We ran PBEsol on the band of the O-H stretch of hydrogen-bonded OH bonded to Si (the higher in wavenumber of 2 such; one mode per cell) at the reacting site after the step Hf-O-H* + GaMe3 → Hf-O-GaMe2* + CH4 (earlier: HfCl4 binds at O-H and loses Cl as HCl, then H2O replaces the grafted group's Cl with OH, releasing HCl (three times)) on (101)-oriented alpha-cristobalite SiO2 with 4.9 Q3 Si-OH surface sites per nm² (1.6 nm² supercell) (remark: the product may have lower forms) and found that its mean length of the stretching bonds is 1.001 Å.

We ran PBEsol on the band of the O-H stretch of hydrogen-bonded OH bonded to Ga and In (one mode per cell) at the reacting site before the step O-H* + WF6 → O-WF5* + HF on a-InGaZnO4 (6.9 OH/nm²) (1.2 nm² supercell) (remark: one small patch, and a learned potential made the glass) and found that its mean length of the stretching bonds is 1.003 Å.

When the band of the Mo-C stretch of C bonded to three Mo and O (one mode per cell) at the reacting site after the step Ru(dmbd)(CO)3 → Ru(dmbd)(CO)2* + CO* (dmbd = 2,3-dimethylbutadiene) on bare Mo(110) (1.1 nm² cell) is calculated with rev-vdW-DF2 (remark: the product may have lower forms), the mean length of the stretching bonds is 2.167 Å.

We ran PBEsol on the band of the O-H stretch of OH bonded to Hf (one mode per cell) at the reacting site before the step O-H* + AlMe3 → O-AlMe2* + CH4 on hydroxylated monoclinic HfO2(-111), with 2.3 terminal OH and 2.3 bridging OH per nm² (1.3 nm² cell) and found that its mean length of the stretching bonds is 0.972 Å.